a Ba2Cu3O5(010) slab (space group Immm) (thickness t = 3.9 Å) was studied in BEEF-vdW, where its electronic density of states near the Fermi level (within about 0.2 eV) equals 0.289 states/eV per atom. Y2VIr3 (space group R-3m) was studied in r2SCAN, where its atomic volume equals 17.8 Å3/atom. VPd6CuAu (space group Cm) was studied in r2SCAN (remark: doubtful: it includes the strain energy of another functional's geometry), where its enthalpy of formation equals -0.16 eV atom⁻¹. Neutral As on the In site (site 2 of 4) in ordered InAs0.875Sb0.125 (space group R3) (32 atoms per supercell, pure elements as reference) was studied in PET-OMAD-S+D3(BJ) (machine-learned potential), where its E_form equals 0.73 eV. a SrCaNF(11-20) slab (space group R3m) (thickness t = 10.8 Å) was studied in optB86b-vdW, where its ionisation energy equals 2.93 eV. MgScNi (space group P31m) was studied in r2SCAN, where its a-axis length equals 6.986 angstrom and its cell parameter along the c axis equals 3.729 angstrom. A sheet of NbTe5 (space group Cmcm) (2 layers) was studied in r2SCAN+D3(BJ), where its electronic density of states near the Fermi level (within about 0.2 eV) equals 0.410 states/eV per atom. Within PBEsol, a NpPd3(0001) slab (space group P6_3/mmc) (thickness t = 21.3 Å) is found to have a mean NN distance of 2.824 angstrom, a distance between the top and bottom atomic planes of the slab of 19.13 angstrom and a minimum atomic pair distance r_min of 2.775 angstrom. Y2BiSbO8 (space group Cmmm) was studied in PBEsol, where its lowest zone-center optical phonon frequency (negative if imaginary) equals 72.49 1/cm. Within PBEsol, a Zr3Pd2Al(101) slab (space group P4/mmm) (thickness t = 11.7 Å) is found to have an electronic density of states near the Fermi level (within about 0.2 eV) of 0.861 states/eV per atom. SrThCl6 (space group R-3) was studied in PBEsol, where its bulk modulus B0 equals 9 GPa. Within PBEsol, an ultrathin sheet of Te2SeO7 is found to have an electron affinity χ of 5.03 eV. Within optB86b-vdW, a thin film exposing the (001) face of ordered Sc0.5Al0.5N (~8 Å slab cut parallel to the {100} planes of the cubic parent structure) is found to have an ionisation energy of 3.30 eV. Substitutional Zn on the Ga site (site 1 of 3) in Ga3Al4N7 (space group Cm) (site fraction 1/6) was studied in LDA (remark: doubtful: it includes the strain energy of another functional's geometry), where its substitutional energy equals 2.65 eV. Neutral interstitial H in ordered GaP0.75As0.25 (space group Cc) (32 atoms per supercell, pure elements as reference) was studied in r2SCAN+D3(BJ), where its E_form equals 2.15 eV. Ti2NbSi2 (space group P4/mbm) was studied in HISS, where its electronic density of states near the Fermi level (within about 0.4 eV) equals 0.352 states/eV per atom.